DFT results

formula & symmetry & case & functional & remark & result \\
\hline
monoclinic HfO2 & P21/c, no. 14 & N_i–Ti_Hf pair, net spin 0 μB at charge +1 and 1 μB at charge 0, in a metastable form at charge +1 & HISS & one charge is never the lowest (negative U) & mass-weighted displacement ΔQ between charge states +1 and 0 2.64 amu^½ Å; max. atomic displacement, +1/0 0.21 Å \\
hydroxylated anatase-phase TiO2 (001), terminal OH site density 4.7 per nm² & - & reaction O-H* + ZrCp(NMe2)3 → O-Zr(C5H5)(NMe2)2* + HNMe2 (first ligand exchange), 1.28 nm² cell & RPBE//r2SCAN+rVV10 & not checked against measurements; a more strongly bound state lies off this path; an electron probably moves on adsorption; charge probably enters the slab's conduction band, so it's sensitive to the k-mesh and method; the surface has already gained unpaired spins & binding energy before reaction (negative if bound) 1.17 eV \\
aqueous-phase scission of the molybdenum–oxygen bond in MoO2(OH)-OMoO2OH (a molecular model for MoO3) by the OH⁻ ion & - & 2 further explicit waters, etchant at 1 mol/L, hydrolysis & ωB97M-V/SMD//B3LYP-D4 & this method missed its lab check; includes the metal's uptake of water; the metal may hold too few waters; forms with a further bridge, which can be much lower, were left out & G(reactant complex) − G(separated reactants) at 25 °C -98.9 kJ mol⁻¹; transition-state Gibbs energy with respect to the separated reactants (Mo–O scission, 25 °C) -73.1 kJ mol⁻¹; Gibbs free energy change from the separated reactants to the product complex at 25 °C -83.9 kJ mol⁻¹ \\
ferroelectric o-phase (Pca21) Hf0.5Zr0.5O2 (001) layer between two grounded O-terminated RuO2 (100) contacts & - & 8 cation planes thick, ordered alloy, rutile RuO2 strained to fit the film, abrupt single-domain model, polarization counted from cubic fluorite, with 1/2 O added for each outermost cation at its top interface, polarized toward the top interface, planes counted from the interface that the polarization points away from & r2SCAN+rVV10 & not checked against measurements & Fermi-level density of states of cation layer 1 0.049 per eV per cation; Fermi-level density of states of cation layer 2 0.0033 per eV per cation; Fermi-level density of states of cation layer 3 0.00045 per eV per cation; Fermi-level density of states of cation layer 4 4e-05 per eV per cation; Fermi-level density of states of cation layer 5 4.8e-05 per eV per cation; Fermi-level density of states of cation layer 6 0.00044 per eV per cation \\
ordered Hf0.5Zr0.5O2 & P21, no. 4 & K_Hf, an ordered alloy, in the growth that favours it most, with chemical potentials relative to the elements of -2.19 eV for K and -9.21 eV for Hf & r2SCAN with HSE06 band edges + a polaron self-interaction correction & not checked against measurements & defect formation energy ΔH_D,q (q = -2, E_F = E_V) 8.24 eV \\
Ru & P63/mmc & ordered alloy with Sc on 1 of 16 Ru sites, neutral Ru15Sc cell of symmetry P-6m2 & RPBE & - & mean a-axis lattice parameter in terms of the host cell 2.749 Å; mean c lattice constant per host cell 4.367 Å \\
the reaction (CH3)2NNH2* → CH3N(CH2)NH2* + H* on Mo(110) precovered with 2.3 (EtCp) per nm² & - & 1.75 nm² cell & harmonic transition-state theory on optB88-vdW//rev-vdW-DF2 & the same calculation in rev-vdW-DF2 missed its lab check on clean surfaces' barriers; may be too fast, as any rise to the separated fragments isn't counted & log10 k_fwd (s⁻¹) at 200 °C 3.3; log10 k_fwd (s⁻¹) at 300 °C 4.8; log10 k_fwd (s⁻¹) at 400 °C 5.9 \\
amorphous In-Ga-Zn oxide (In:Ga:Zn = 5:1:6) & - & O atom (bonded to 2 In and 2 Zn; 3.48 Å from the defect) at an O vacancy holding one H (charge -1; as H on metal; the missing O was bonded to 2 In and 2 Zn; nearest metals Zn at 1.8 Å, In at 1.9 Å, In at 1.9 Å, Zn at 2.5 Å and Zn at 3.1 Å) & r²SCAN & not checked against measurements; a learned potential made the glass; the structure isn't a minimum in HSE06; metals trap two of the electrons, and in HSE06 such forms are almost never as stable as charge +1; without the cell's charged background, about 0.2 eV higher per unit of positive charge; with the core hole its sign may differ & O 1s binding energy shift without final-state effects, relative to the O average in the defect-free film -0.38 eV; initial-state contribution to the O 1s binding energy shift, referenced to the same atom with no defect present -0.12 eV \\
amorphous In-Ga-Zn oxide (In:Ga:Zn = 1:3:2) & - & O atom (bonded to 1 Ga and 2 Zn; 2.89 Å from the defect) at interstitial H (charge +1; as a hydroxyl; nearest metals Zn at 2.3 Å, Ga at 2.3 Å, Zn at 2.8 Å, Ga at 2.9 Å and Ga at 3.0 Å) & LAK on r2SCAN geometries & such values missed their lab check; a learned potential made the glass; includes a lasting rearrangement of the glass & oxygen-17 quadrupolar coupling C_Q -2.64 MHz \\
gas-phase proton-transfer reaction Ta(CH3)3Cl2 + HCOOH → Ta(HCOO)(CH3)2Cl2 + CH4 & - & - & transition-state theory with Eckart tunneling on ωB97M-V//ωB97X-D3(BJ) & this method missed its lab check on rates & log₁₀[k_∞(100 °C)/(cm³ molec⁻¹ s⁻¹)] -17.1; log₁₀[k_∞(200 °C)/(cm³ molec⁻¹ s⁻¹)] -16.8; log₁₀[k_∞(300 °C)/(cm³ molec⁻¹ s⁻¹)] -16.5; log₁₀[k_∞(400 °C)/(cm³ molec⁻¹ s⁻¹)] -16.3 \\
one vanadium atom on free-standing monolayer 1H-MoTe2 with oxygen in place of one tellurium of the upper face & - & where it lands from below & r2SCAN+rVV10 & this method missed its lab check & out-of-plane position relative to the sheet center plane -3.16 Å \\
niobium-doped rutile GeO2 (P42/mnm), 4.17% Ge-site substitution, 1.5×10²¹ cm⁻³ & - & periodic array of neutral dopants, at the undoped r2SCAN lattice, no spin-orbit coupling & HSE06 on r2SCAN geometries & not checked against measurements & lowest maj.-spin Nb d-level centroid in the CB, E − E_VBM 5.22 eV; lower edge of the lowest majority-spin Nb d band in the conduction band relative to the VBM 5.16 eV; E_top(lowest majority-spin Nb d, CB) − E_VBM 5.29 eV; occupation of the lowest conduction-band Nb d level in the majority spin channel 0.0 %; share on Nb of the lowest majority-spin Nb d level in the conduction band 71 % \\
an α-In2Se3-type monolayer of In2Se2Te (Se-In-Te-In-Se from the bottom) & - & relaxed from a polar start, fourfold metal below and sixfold above & GGA-PBEsol & not checked against measurements; another form is lower than the polar one & unit cell length a 4.094 Å \\
4H-SiC & P63mc & Al on Si's site next to O on C's site, 4H polytype, charge 0, spin 1/2, on the hexagonal site of C and the quasi-cubic site of Si, about C1 symmetry, nucleus: Si with 4 C at 1.87 to 1.89 Å, 2.9 Å from the atom with the most spin, the highest in isotropic coupling's size of 3 such & DD-PBE0 on HSE06 geometries & the isotropic part lacks core polarization & A_iso(²⁹Si) -39.6 MHz; b(²⁹Si) (A∥ = a + 2b) -2.14 MHz \\
gas-phase reaction HfCp2Cl2 + Si(NH2)4 → Hf(NH2)Cp2Cl + SiCl(NH2)3 & - & second reactant: a molecular model of an amino group; surface modeled: silicon nitride & PBE0-D3(BJ)//ωB97X-D3(BJ) & not checked against measurements; part of the path wasn't followed, so the barrier may be higher & ΔH‡(298 K) relative to separated reactants on the singlet surface 83.1 kJ mol⁻¹ \\
0.25 ML O(fcc)/Ir(111)-(2×2) & - & surface Ir atom (bonded to 9 Ir, and to Si of the adsorbate; 1.2 Å below the adsorbate-free surface's top heavy atom) beside reacted SiBr4 (split into Br2Si (on Ir and O) and 2 × Br (on Ir)), coverage 0.98 per nm² & PBEsol ΔSCF on r2SCAN+rVV10 geometries & its lab check passed, but had no case like this; other products may be lower & binding energy of the Ir 4f7/2 photoemission line (zero at the Fermi level, calibrated using one measured line) 60.52 eV; ΔBE(Ir 4f7/2) vs. the substrate peak -0.29 eV \\
amorphous phase of GeO2 & - & one He atom & transition-state theory on rev-vdW-DF2 on r2SCAN+rVV10 geometries & not checked against measurements; a learned potential made the glass; uncertain by an order of magnitude or more; a real film may be far more permeable & decadic logarithm of the gas permeability coefficient in mol/(m s Pa), low-concentration limit, 25 °C, median of 5 model cells -17.3; decadic logarithm of the gas permeability coefficient in mol/(m s Pa), low-concentration limit, 200 °C, median of 5 model cells -15.7; decadic logarithm of the gas permeability coefficient in mol/(m s Pa), low-concentration limit, 400 °C, median of 5 model cells -14.9 \\
Ga2O3 (amorphous) & - & Ga atom (bonded to 4 O; 3.99 Å from the defect) at an O vacancy holding one H (charge +1; as H on metal; the missing O was bonded to 3 Ga; nearest metals Ga at 1.9 Å, Ga at 2.2 Å, Ga at 2.2 Å, Ga at 3.2 Å and Ga at 3.4 Å) & LAK on r2SCAN geometries & such values missed their lab check; a learned potential made the glass & ⁷¹Ga C_Q 13.2 MHz \\
an N dangling bond (backed by three Ga) near the interface of SiO2 on the polar faces of Al0.25Ga0.75N & - & 0.9 Å into the Al0.25Ga0.75N from interface 2, the N face, (000-1), of Al0.25Ga0.75N against SiO2, total charge 0, reaction: N-H + H′2 → N-H′ + HH′ & r2SCAN+rVV10 + transition-state theory with a kT/h prefactor & one path at one site in one model; not checked against measurements & log10(k_f/s⁻¹) with zero-point energy correction at 125 °C -18.6; log10(k_f/s⁻¹) with zero-point energy correction at 400 °C -5.5; log10(k_rev/s⁻¹) with zero-point energy correction at 125 °C -18.6; log10(k_rev/s⁻¹) with zero-point energy correction at 400 °C -5.5 \\
reaction Ni(dmap)2(g) + 2 SiH(CH3)3(g) → Ni(s) + 2 Si(CH3)3(OCH(CH2N(CH3)2)(CH3))(g) + H2(g) & - & dmap: 1-dimethylamino-2-propoxide & RPBE//rev-vdW-DF2 & this method missed its lab check, putting depositions too far uphill & reaction energy without zero-point or thermal corrections -2.09 eV; ΔG at 200 °C with each gas at 1 bar -2.22 eV; ΔG at 300 °C with each gas at 1 bar -2.25 eV; ΔG at 400 °C with each gas at 1 bar -2.28 eV \\
cubic In2O3 & - & O_i–Sn_In pair, charge 0, spin 1/2, on the In site with 6 O at a mean 2.19 Å, about C1 symmetry, nucleus: Sn with 7 O at 2.04 to 2.22 Å, part of the defect, 2.04 Å from the atom with the most spin & DD-PBE0 on HSE06 geometries & this charge is never the stable one & Voronoi spin population of the atom -0.009 electrons \\
tetragonal ordered Mg0.5Zn0.5Se & P-4m2, no. 115 & Re_Mg, an ordered alloy & DD-RSH-CAM & - & full width at half maximum of the emission band at 300 K for hole capture at charge 0 0.38 eV \\
[Ca(H2O)9]²⁺(aq) + C2H4O7P2⁴⁻(aq) ⇌ [Ca(C2H4O7P2)(H2O)5]²⁻(aq) + 4 H2O & - & ligand, in any protonation state: 1-hydroxyethane-1,1-diphosphonate & LC-ωPBE-D3(BJ)/SMD//B3LYP-D4 with no outer waters & the same calculation in ωB97M-V/SMD missed its lab check; the method's mean absolute error on like measurements is 10.4 log units & base-10 logarithm of the binding constant K at 25 °C 27.1 \\
LaF3(0001) & - & reaction La(CH3CN)2* + 3 F* → La vacancy + LaF3(CH3CN)2(g) at a top La atom (originally bonded to 9 F), 1.33 nm² cell & r2SCAN+rVV10 & not checked against measurements; a state may be metastable & ΔE_des of the etch product 5.45 eV \\
wurtzite GaN & P63mc & Ca on Ga's site next to Cd on Ga's site, net spin 0 μB at charge 0 and 1 μB at charge -1 & r²SCAN & the spin is unsure; may be a broken-symmetry spin state; depends on the cell's size; such energies were too low in their lab check & vertical emission energy for radiative capture of an electron by the defect in charge state 0 2.05 eV; vertical hole photoionization energy of the defect in charge state 0 0.32 eV \\
a-In-Ga-Zn-O (In:Ga:Zn = 1:4:1) containing an O_i defect & - & at a site where it rests at charge 0 as a peroxide ion, with O bonded to Ga at 1.92 Å, Ga at 1.95 Å, and O bonded to Ga at 2.03 Å, Zn at 2.06 Å, Fermi level at the conduction band minimum, against ½O2 & HSE06 (relaxed in HSE06) & a learned potential made the glass; not checked against measurements, and a related check on crystals missed; one site in one model; includes a lasting rearrangement of the glass & formation energy of the defect in the -1 charge state -0.06 eV; formation energy of the defect in the -2 charge state -1.70 eV \\
initially bare tetragonal SrTiO3(001), SrO-ended, after replacing 5.0 O per nm² by S & - & reaction O(surface) + H2S(g) → S(surface) + H2O(g), 1.21 nm² cell & HSE06//r2SCAN+rVV10 & not checked against measurements & mean energy change of the reaction on going from zero to this coverage -0.82 eV; interval-averaged reaction energy (coverage from 2.5/nm² to the current coverage) -0.42 eV \\
indium zinc oxide (amorphous, 5 In per 1 Zn) & - & O atom (bonded to 3 In; 3.91 Å from the defect) (the lower in shift of 2 such) at interstitial H (charge -1; as a hydroxyl; nearest metals In at 2.5 Å, In at 2.6 Å, In at 2.6 Å, In at 2.8 Å and In at 2.9 Å) & r²SCAN & not checked against measurements; a learned potential made the glass; it may ionize in a larger cell; metals trap two of the electrons, and in HSE06 such forms are almost never as stable as charge +1; without the cell's charged background, about 0.2 eV higher per unit of positive charge; with the core hole its sign may differ & O 1s binding energy shift without final-state effects, relative to the O average in the defect-free film -0.24 eV; initial-state contribution to the O 1s binding energy shift, referenced to the same atom with no defect present 0.07 eV \\
monoclinic ZrO2 & P21/c & Cl on O's site next to Y on Zr's site, charge -1, spin 1/2, on the O site with 3 Zr at a mean 2.09 Å, about C1 symmetry, nucleus: Cl with 2 Zr at 2.44 to 2.46 Å, 3 O at 2.62 to 2.75 Å and 1 Y at 2.67 Å, part of the defect, 2.46 Å from the atom with the most spin & PBEsol on HSE06 geometries & - & Voronoi spin population of the atom 0.013 electrons \\
orthorhombic IrSi (iridium silicide) & Pnma, no. 62 & I_i, another low site, I takes a site of Si and pushes that atom out, I next to 6 Ir and 3 Si, host Si displaced off the lattice sites, 0.13 Å from the nearest ideal Si site & PBEsol on rescaled r2SCAN geometries & not checked against measurements; the lowest interstitial has a host atom off its site, which may take a high barrier to reach; the small cell strains the interstitial, raising its energy & ZPE-uncorrected site energy measured from the r2SCAN-preferred iodine site (coordination of 6 Ir and 3 Si, host silicon displaced off the lattice sites) 0.11 eV \\
Nb & - & He_i, in the lowest form on its migration path & GGA-PBEsol & this method missed its lab check & minimum principal component of the elastic dipole tensor (positive = expansive) 6.7 eV; P_2, elastic dipole tensor eigenvalue with P_1 ≤ P_2 ≤ P_3 (positive for expansion) 6.7 eV; P_1 (elastic dipole principal values ordered P_1 ≥ P_2 ≥ P_3, positive for dilatation of the crystal) 7.9 eV \\
reaction Co(tmeda)Cl2* → Co(CH3N(CH2)CH2CH2N(CH3)CH3)Cl2* + H* on Co/Si-terminated CoSi(100) precovered with 2.6 N(CH3)2 per nm² & - & 1.56 nm² cell, tmeda: tetramethylethylenediamine & harmonic transition-state theory on rev-vdW-DF2 & this method missed its lab check on clean surfaces' barriers; the barrier may be far too high, as the path may not begin at the reactant's lowest pose; any barrier to entering the layer is left out; may be too fast, as any rise to the separated fragments isn't counted & base-10 logarithm of the reaction probability per incident gas molecule at 300 °C, if not blocked by the layer -2.2 \\